Simulation summary

In the lab, AlCu (η2, C2/m) shows a formation enthalpy of -39.9 kJ/mol. LDA gives AlCu in I41/amd a heat of formation of -0.14 eV/atom.
PET-OMat-S (machine-learned potential) gives trigonal MoTaCN in #157 a heat of formation of -0.49 eV/atom.
PBEsol predicts that trigonal Ta4TiCN4 in #156 has a heat of formation of -1.15 eV/atom.
HSE06 predicts that FeMn2CoAl2 in I4/mmm has a heat of formation of -0.13 eV/atom.
optB88-vdW predicts that rhombohedral Sb2Se2Te in #160 has a heat of formation of -0.24 eV/atom.
PBEsol gives tetragonal Sc2NiAl in #123 a heat of formation of -0.49 eV/atom.
OFR2 predicts that hexagonal Ti2NbMoN4 in #187 has a heat of formation of -1.36 eV/atom.
Experimentally, HfO2 (phase not stated) has a formation enthalpy of -271.1 kcal/mol, or -3.919 eV/atom (298 K). AM05 gives ferroelectric orthorhombic HfO2 (remark: doubtful: it includes the strain energy of another functional's geometry) a heat of formation of -3.51 eV/atom.
optPBE-vdW gives tetragonal Mo2PtRh in #139 a heat of formation of -0.25 eV/atom.
RPA@PBEsol gives CrPdNi4 in F-43m (remark: not the ground state; doubtful: it includes the strain energy of another functional's geometry) a heat of formation of 0.08 eV/atom.
LDA gives trigonal ordered Hg0.25Zn0.75S0.75Te0.25 in #156 (remark: doubtful: it includes the strain energy of another functional's geometry) a heat of formation of -0.55 eV/atom.
PBEsol gives orthorhombic Ti5Cu in #65 a heat of formation of 0.02 eV/atom.
PET-MAD-S 1.6 (machine-learned potential) gives Ru4RhAl in P-6m2 a heat of formation of -0.11 eV/atom.
PET-OMat-S (machine-learned potential) predicts that tetragonal ordered K2S0.5Se0.5 in #123 has a heat of formation of -1.09 eV/atom.
vdW-DF2 predicts that tetragonal SiPtO4 in #109 (remark: doubtful: it includes the strain energy of another functional's geometry) has a heat of formation of -1.59 eV/atom.
r2SCAN+D3(BJ) predicts that Hf2ZrS2Se2Te2 in C2/m has a heat of formation of -1.47 eV/atom.